compound	symmetry	case	functional	remark	substitution energy [eV]
RhY₆Zn	C2/m, No. 12	Ag substitutional on Zn (Ag_Zn), sublattice concentration 1/4	HSE06 hybrid DFT	-	0.25
Co₆Ge₄HfSi₂	P312, No. 149	Pb substitutional on Ge (Pb_Ge) (site 1 of 3), sublattice concentration 1/12	DFT (PBEsol)	-	3.00
ordered In₀.₄Ga₀.₆P₀.₂As₀.₈	Cm, No. 8	Cd substitutional on In (Cd_In) (next to 3 As and 1 P), sublattice concentration 1/6	HSE06 hybrid DFT	doubtful: it includes the strain energy of another functional's geometry	1.14
Sn3Si4Ge7	Imm2	Pb substituting for Si (site 4 of 4), 1 in 8	DFT-LDA	doubtful: it includes the strain energy of another functional's geometry	0.45
Na₂PtTe₂	Cmc2₁, No. 36	I substitutional on Te (I_Te) (5-fold site), sublattice concentration 1/12	mBEEF	doubtful: it includes the strain energy of another functional's geometry	0.95
dinickel germanide (Ni₂Ge)	P6₃/mmc, No. 194	Mn substitutional on Ge (Mn_Ge), sublattice concentration 1/12	r2SCAN meta-GGA	-	0.34
wolframite nickel tungsten oxide	-	Fe substitutional on Ni (Fe_Ni), sublattice concentration 1/4	vdW-DF	doubtful: it includes the strain energy of another functional's geometry	-0.83
ordered Sn₀.₃₇₅Ge₀.₆₂₅Se₀.₁₂₅Te₀.₈₇₅	P1, No. 1	Al substitutional on Ge (Al_Ge) (site 5 of 5), sublattice concentration 1/10	revTPSS	doubtful: it includes the strain energy of another functional's geometry	0.00
silver tetracyanoborate (AgBC₄N₄)	P4̄3m, No. 215	Te substitutional on B (Te_B), sublattice concentration 1/4	r²SCAN+D3(BJ)-ATM	doubtful: it includes the strain energy of another functional's geometry	5.91
Li₂S₄ThTl₂	C2/m, No. 12	Bi substitutional on S (Bi_S) (next to 1 Li), sublattice concentration 1/16	HSE06 hybrid DFT	doubtful: it includes the strain energy of another functional's geometry	3.44
InS₆Ti₃	R3̄, No. 148	Sc substitutional on In (Sc_In), sublattice concentration 1/4	DFT (PBEsol)	-	-3.06
Na2TcI6	R-3	Te substituting for I, 1 in 24	PET-OMAD-S (machine-learned potential)	doubtful: it includes the strain energy of another functional's geometry	0.62
15R-zinc monosulfide	-	Br substitutional on S (Br_S) (site 1 of 5), sublattice concentration 1/15	HSE06 hybrid DFT	doubtful: it includes the strain energy of another functional's geometry	2.52
SrY2Al9	R-3m	Zr substituting for Sr, 1 in 4	MS0	doubtful: it includes the strain energy of another functional's geometry	0.41
fluorite ceric oxide	-	C substitutional on O (C_O), sublattice concentration 1/32	r2SCAN meta-GGA	-	8.75
CuGa₂PtY	P4/nmm, No. 129	Al substitutional on Pt (Al_Pt), sublattice concentration 1/6	DFT (PBEsol)	doubtful: it relaxed to a cell whose proportions differ from the given one's by over 8%	1.41